## X2-Er$_{2}$SiO$_{5}$ [C2/c]
r²SCAN results
shear modulus μ: 67.6 GPa
Young's modulus (Y): 166 GPa
Poisson ratio (ν): 0.23
crystallographic density D$_{x}$: 7.08 g/cc
bulk modulus under hydrostatic loading: 97.4 GPa
A$_{U}$: 0.65
observed: density 6.8 g/cm³

## NiPt$_{5}$ [C2/m]
r²SCAN results
shear modulus μ: 83.2 GPa
Young's modulus (Y): 224 GPa
Poisson ratio (ν): 0.35
crystallographic density D$_{x}$: 19.4 g/cc
bulk modulus under hydrostatic loading: 246 GPa
A$_{U}$: 0.36

## MgPdAl3 [Pnma]
r²SCAN results
shear modulus μ: 31.7 GPa
Young's modulus (Y): 84.7 GPa
Poisson ratio (ν): 0.34
crystallographic density D$_{x}$: 4.00 g/cc
bulk modulus under hydrostatic loading: 85.3 GPa
A$_{U}$: 1.1

## TaPd$_{5}$ [Cmmm]
r²SCAN results
shear modulus μ: 79.8 GPa
Young's modulus (Y): 211 GPa
Poisson ratio (ν): 0.32
crystallographic density D$_{x}$: 13 g/cc
bulk modulus under hydrostatic loading: 201 GPa
A$_{U}$: 0.35